DFT results

At the GGA-PBEsol level, Co4Al5Si3 (P-43m) shows a mean atomic volume of 14 Å^3/atom.